| Formula | Space group | System | Method | Remark | Result |
|---|---|---|---|---|---|
| C | Fd-3m | W on C's site at the Lomer edge dislocation, Burgers vector 1/2⟨110⟩, line along ⟨110⟩, glide plane (001), core structure: 5/7 ring, one defect per 10.1 Å of line | r²SCAN | this method missed its lab check in Si; the crystal between the cell's cores is strongly sheared | binding energy to the dislocation in charge state 0 (positive = attractive) 7.89 eV; binding energy to the dislocation in charge state +1 (positive = attractive) 8.05 eV; binding energy to the dislocation in charge state -1 (positive = attractive) 9.32 eV |
| OsAl intermetallic | Pm-3m | vacancy-mediated migration of molybdenum, occupying the Al lattice site, associated with a missing Al atom | r²SCAN | in the lowest pair an atom of Os has filled the Al vacancy and left its own site empty | Q_Bader(Mo), lowest-energy state 0.98 e; magnetic moment of the molybdenum atom in the minimum-energy configuration 0 Bohr magnetons; relaxation volume in the lowest-energy state 1.5 Å^3; shortest Mo-Os distance in the lowest-energy state 2.57 Å; shortest Mo-Al distance in the lowest-energy state 2.92 Å |
| fluorinated monoclinic HfO2(-111), with 18.3 F per nm² | - | surface F atom (bonded to Hf, and to Mo of the adsorbate; level with the adsorbate-free surface's top heavy atom) beside intact adsorbed MoOCl4, coverage 0.76 per nm² | r2SCAN on r2SCAN+rVV10 geometries | the surface is metastable, as it has a lower form | F Bader charge (ground state) -0.71 e; q_Bader(F) with the core hole (hole charge included) 0.00 e |
| Si(111), with one H on each top Si atom | - | ordered monolayer of the alkene C13H27N (Si-H* + R-CH=CH2 → Si-CH2CH2R*, R = 11-aminoundecyl), 5.21 molecules per nm², 2 per cell | BEEF-vdW on rev-vdW-DF2 geometries | this kind of calculation missed its lab check; such changes were mostly too negative | WF shift vs. uncoated substrate (flat-band vacuum-level step) -1.67 eV |
| reaction of Hf(OH)3(OHfF2(OH)) with HCl in water to yield HfF2Cl(OH) and Hf(OH)4 | - | in pure water, 1 M undissociated molecules, continuum solvation only | r2SCAN-D4/SMD//B3LYP-D4 | checked against only a few measurements | ΔG_rxn at 25 °C -16.6 kJ/mol |
| non-crystalline ZrF4 | - | reaction ZrI* + 3 F* → Zr vacancy + ZrF3I(g) at a top Zr atom (originally bonded to 6 F), lateral cell area of 1.39 nm² | ωB97M-V//r2SCAN+rVV10 | not checked against measurements; one site of one small amorphous model | E_des(etch product) 2.89 eV |
| aqueous Si–Si hydrolysis of the silicon model cluster Si(OH)3–Si(SiH3)3 | - | extra explicit H2O: 3, medium: pure water, mechanism: associative | B3LYP-D4/C-PCM | this method missed its lab check | increase in Gibbs energy at 25 °C across the pair of points setting the barrier in ωB97M-V 84.5 kJ/mol |
| the aqueous cleavage of the Ge-O bond of Ge(OH)3-OGe(OH)3 (a cluster model of GeO2) by HF2⁻ | - | 6 further explicit waters, etchant at 1 mol/L, associative path | ωB97M-V/SMD//B3LYP-D4 | this method missed its lab check | in vacuo electronic energy contribution to the free energy of activation at 25 °C -123.8 kJ/mol; ΔΔG‡_solv (continuum model, 25 °C) 71.0 kJ/mol; zero-point component ΔE_ZPE of the Gibbs activation energy at 25 °C 11.6 kJ/mol; thermal enthalpy term ΔH‡_therm of the Gibbs energy of activation at 25 °C -4.6 kJ/mol; −TΔS‡ at 25 °C 67.8 kJ/mol |
| Ru2Si | Pnma | free-standing 0.7 nm thick (100) film, 16 atomic layers, both faces Ru-terminated and cut 0.18 Å above the next Si layer | RPBE on rescaled r2SCAN geometries | functionals differ widely on its moments | maximum atomic magnetic moment 0.00 Bohr magnetons |
| bare wurtzite ZnO(10-10) surface | - | O atom (in CH3O; bonded to C, and to 2 Zn of the surface) of the adsorbed product of the step MeOH → OMe* + H* (MeOH dissociates at a bond to H), surface coverage 0.75 nm⁻² | HSE06 ΔSCF on r2SCAN+rVV10 geometries | not checked against measurements; the product may have lower forms | O 1s core-level shift (CLS) with respect to O bonded to H and C in gas-phase MeOH -3.13 eV |
| CH3CHNCH3/Ni2Al3(10-11) (Al-terminated) | - | - | optB88-vdW//rev-vdW-DF2 | the same calculation in rev-vdW-DF2 missed its lab check on binding energies | adsorption free energy in the harmonic approximation at 200 °C and 10 Pa -0.99 eV; adsorption free energy in the harmonic approximation at 300 °C and 10 Pa -0.70 eV; adsorption free energy in the harmonic approximation at 400 °C and 10 Pa -0.42 eV |
| vacant O site near the interface of orthorhombic-phase Hf0.5Zr0.5O2(100) on amorphous SiO2 | - | in o-Hf0.5Zr0.5O2, 3.0 Å away from interface 1 | TASK | one site in one model; a nearby site is lower; a lower state of another sort isn't counted; the same calculation in HSE06 missed its lab check | E(+2/+1) − Ev, orthorhombic Hf0.5Zr0.5O2 3.50 eV |
| reaction AlH3(N(CH3)3)* → AlH3* + N(CH3)3* on Al/Rh-terminated RhAl(110) precovered with 3.0 CH2CHCH2 per nm² | - | simulation cell of 1.01 nm² in the surface plane | rev-vdW-DF2 | this method missed its lab check on clean surfaces' barriers; only an estimate, as no saddle converged | forward barrier Ea,fwd, referenced to the adsorbed reactant 0.70 eV; TS energy vs. gas-phase reactant -1.62 eV; change in transition-state energy from the clean surface, with both energies relative to the gas 0.66 eV |
| amorphous In-Ga mixed oxide with a molar In-to-Ga ratio of 1:5 | - | Ga atom (bonded to 4 O; 2.88 Å from the defect) at an O vacancy (charge +2; the missing O was bonded to 2 Ga; nearest metals Ga at 2.7 Å, Ga at 2.7 Å, Ga at 2.9 Å, Ga at 2.9 Å and Ga at 3.4 Å) | r²SCAN | such values missed their lab check; a learned potential made the glass; includes a lasting rearrangement of the glass | quadrupole interaction constant C_Q of the ⁷¹Ga nucleus -24.0 MHz; quadrupolar asymmetry parameter ηQ 0.54 |
| gallium(III) nitride (GaN) | - | complex of a boron-for-gallium substitution and a cadmium-for-gallium substitution (B_{Ga}–Cd_{Ga}), charge -1, atom: B with 4 N at 1.57 to 1.71 Å, part of the defect | HSE06 ΔSCF on r2SCAN geometries | such values missed their lab check, which had only other elements | B 1s BE shift referenced to the boron-on-gallium defect with charge 0 -0.54 eV |
| amorphous InGaZnO_x (In/Ga/Zn molar ratio 3/1/1) | - | O atom (bonded to 2 In and 1 Ga; to 3 In and 1 Ga without the defect; 1.44 Å from the defect) at interstitial H (charge -1; as a hydroxyl; nearest metals Zn at 2.3 Å, In at 2.5 Å, Zn at 2.5 Å, In at 2.7 Å and In at 3.0 Å) | r²SCAN | not checked against measurements; a learned potential made the glass; metals trap two of the electrons, and in HSE06 such forms are almost never as stable as charge +1; without the cell's charged background, about 0.2 eV higher per unit of positive charge; with the core hole its sign may differ | initial-state contribution to the O 1s binding energy shift from the average over O atoms in the defect-free film -0.18 eV; initial-state O 1s core-level shift (CLS) from the same atom's binding energy in the pristine structure -0.50 eV |
| a single H adatom on Au(111) | - | - | RPBE | not checked against measurements | adatom adsorption energy, E_ads = E(slab+atom) − E(slab) − E(atom) -1.922 eV |
| amorphous Ga-Zn mixed oxide with a molar Ga-to-Zn ratio of 5:1 | - | O atom (bonded to 2 Ga and 1 Zn; 2.77 Å from the defect) at an O vacancy with one H 2.4 Å away (charge -1; as H on metal; the missing O was bonded to 3 Ga; the metals nearest to the vacant site are Ga at 1.5 Å, Ga at 1.7 Å, Ga at 2.1 Å, Ga at 3.1 Å and Zn at 3.4 Å) | HSE06 on r2SCAN geometries | such values missed their lab check; a learned potential made the glass; metals trap two of the electrons | ¹⁷O quadrupolar coupling constant C_Q 5.64 MHz |
| clean (0001) surface of ruthenium | - | one impact of a neutral 25 eV Ar atom, normal incidence, impact line 0.77 Å from a top Ru atom and 1.30 Å from another Ru atom 2.0 Å below the top, slab at 0 K, at peak force on the projectile | RPBE on r2SCAN geometries | not checked against measurements; one trajectory, not a mean | E_pot − E_pot(slab at rest, projectile at ∞) 16.46 eV |
| the reaction cyclo[C(CH3)(SiH2)CHCHCHCH]* → cyclo[C(CH3)(SiH)CHCHCHCH]* + H* on Si-terminated HfSi(210) (axes b < c < a) | - | - | r2SCAN+rVV10//rev-vdW-DF2 | the same calculation in rev-vdW-DF2 missed its lab check | forward barrier Ea,fwd, referenced to the adsorbed reactant 0.38 eV |
| NF3 on the rutile SnO2 (110) surface, bare | - | coverage 0.78 per nm², reacted: split into NO (with O from the surface, unbound) and 3 × F (on Sn), 3 F-N bonds opened | ωB97M-V//r2SCAN+rVV10 | not checked against measurements; depends on the slab's thickness; other products may be lower | reactive adsorption energy from the gas (negative if exothermic) -6.48 eV |
| hydroxylated α-Al2O3(1-102), with 4.1 terminal OH and 4.1 bridging OH per nm², after adsorbing 0.8 HCl per nm² | - | 1.22 nm² cell | r2SCAN+rVV10 | the starting surface has a lower form | initial mean Bader charge of surface Al later bonded to 1 added Cl 2.60 e; Q_Bader (mean, after modification) of surface Al bonded to 1 added Cl 2.58 e; average initial length of the Al–O back bonds left unbroken by the modification, for surface Al atoms that bond to 1 added Cl 1.970 Å; mean d(Al–O) of intact back bonds, post-modification, surface Al with 1 added Cl 1.931 Å |
| SiH3Cl* → SiH2Cl* + H* on the Ni-terminated (100) surface of δ-Ni2Si (b < a < c setting) with 5.7 CO/nm² preadsorbed | - | simulation cell of 1.05 nm² in the surface plane | r2SCAN+rVV10//rev-vdW-DF2 | not checked against measurements; the layer rearranges into a higher form than its reference, and a lower one may exist; it may split as it lands | reaction energy relative to isolated adsorbed species, without coadsorbate interactions -0.07 eV |
| interstitial H in amorphous In-Al-Zn oxide (In:Al:Zn = 3:1:2) | - | 154-atom sample no. 6, Fermi level at the conduction band minimum, against ½H2 | DD-PBE0 | a learned potential made the glass; not checked against measurements; includes a lasting rearrangement of the glass | formation energy at the energetically preferred site for a hydroxyl beside a pair of trapped electrons, net charge -1 -0.41 eV |
| ordered In0.75Al0.25As | P-43m | gold-for-indium substitution (Au_{In}), ordered alloy, elemental reference states for all atomic chemical potentials | HSE | not checked against measurements | E_form (EF at midgap) 2.10 eV; favored charge state for the Fermi level at the gap center 0.00 e; E_form at the VBM (q = 0) 2.10 eV; E_form at the VBM (q = -1) 2.65 eV; E_form at the VBM (q = -2) 3.62 eV |
| zircon-type ZrSiO4 | - | bismuth-for-silicon substitution (Bi_{Si}) | DD-RSH-CAM | this method missed its lab check | most positive stable charge 1 e; lowest charge state that is stable -1 e |
| amorphous In-Zn oxide (In:Zn = 1:3) | - | O atom (neighbours Zn at 1.96 Å (which has 4 O), Zn at 2.01 Å (4 O), Zn at 2.12 Å (5 O), In at 2.13 Å (5 O)), defect-free, quenched sample 7 | LAK ΔSCF on r2SCAN geometries | not checked against measurements; a learned potential made the glass | O 1s core-level binding energy shift relative to the O average in the defect-free film 0.48 eV |
| bare CoSi2(111), ending in a Si-Co-Si trilayer | - | surface Co atom (bonded to 7 Si, and to Cl of the adsorbate; 0.5 Å below the adsorbate-free surface's top heavy atom; one of 2 alike) beside intact adsorbed MoCl5, coverage 0.91 per nm² | r2SCAN ΔSCF on r2SCAN+rVV10 geometries | its lab check passed, but had no case like this; at best metastable, as a reacted form is lower | Co 2p3/2 chemical shift referenced to the substrate's own Co 2p3/2 line -0.28 eV; initial-state part of BE(Co 2p3/2) − BE(substrate Co 2p3/2) -0.10 eV; final-state relaxation term in BE(Co 2p3/2) − BE(substrate Co 2p3/2) -0.18 eV |
| V2N | P-31m | Be migration by the vacancy mechanism, on V's site, paired with a vacancy of V, rich limits set by the pure elements or spontaneous vacancies, ignoring other compounds | PBEsol on r2SCAN geometries | the same calculation in r2SCAN missed its lab check; a structure wasn't relaxed in its final electronic state; diffusion in real samples may be far faster | Ea for diffusion, equilibrium cv, V-rich 5.20 eV; Ea for diffusion, equilibrium cv, N-rich 3.52 eV |
| O diffusion along the coincidence interface of Mo(110) with Si-terminated 3C-SiC(111) | - | 6:5 coincidence cell, rotation angle 19.5°, SiC strained by 2.3% and 0.2% | r²SCAN | this method missed its lab check; an idealized interface | E_seg relative to the most stable bulk Mo site (negative = bound) -2.40 eV |
| AlN:Zn,Zr (8.33 and 8.33 cat%, respectively), layered hexagonal structure with the layers fixed flat | - | in-plane cell vectors of the wurtzite phase's (0001) plane scaled by -3% biaxial strain, one special quasi-random Al40Zn4Zr4N48 cell | GGA-PBEsol | not checked against measurements | ΔE relative to the wurtzite film 546.8 meV per formula unit |
| MoOBr4/Mo5Si3(110) (Si-terminated) | - | - | rev-vdW-DF2 | - | shortest Mo–Si bond length between adsorbate and surface 2.56 Å; nearest-neighbour distance from adsorbate Mo to surface Mo 3.17 Å; shortest Br–Si bond length between adsorbate and surface 2.45 Å; shortest Br–Mo bond length between adsorbate and surface 2.60 Å; shortest O–Si bond length between adsorbate and surface 1.65 Å; maximum Mo–Br bond distance in the adsorbate 2.75 Å |